## Ru in Fm-3m, under [100] uniaxial compressive stress
DFT (r2SCAN) results
remark: not checked against measurements; run without spin, though a magnetic state lies lower at the highest stress; in r2SCAN an instability sets in before the peak
ideal compressive strength σ_c (first local maximum in true stress): 48.9 GPa
engineering compression strain ε_peak corresponding to the peak stress: 14.5 %
ideal strength normalized by Young's modulus: 0.144

## N1 Nb1 in Fm-3m, under [110] uniaxial compressive stress
DFT (PBEsol) results
remark: not checked against measurements; in r2SCAN the structure is unstable, or nearly so, even before it's strained; earlier instabilities weren't tested
ideal compressive strength σ_c (first local maximum in true stress): 17.3 GPa
engineering compression strain ε_peak corresponding to the peak stress: 6.5 %

## Al1 Ti1 in P4/mmm, L1_0 phase compressed along [001] with lateral and shear stresses relaxed
RPBE results
remark: not checked against measurements; in r2SCAN an instability sets in before the peak
ideal compressive strength σ_c (first local maximum in true stress): 9.26 GPa
engineering compression strain ε_peak corresponding to the peak stress: 12.9 %

## GeTe in R3m, polar rhombohedral structure, in compression along [10-10], other stresses relaxed
RPBE results
remark: not checked against measurements; the functionals may not fail in the same way; in r2SCAN an instability sets in before the peak
ideal compressive strength σ_c (first local maximum in true stress): 3.69 GPa
engineering compression strain ε_peak corresponding to the peak stress: 8 %

## Al3 Sc1 in Pm-3m, L12, [100] uniaxial compression, all other stresses zero
DFT (r2SCAN) results
remark: not checked against measurements
ideal compressive strength σ_c (first local maximum in true stress): 19.4 GPa
engineering compression strain ε_peak corresponding to the peak stress: 11.4 %
ideal strength normalized by Young's modulus: 0.101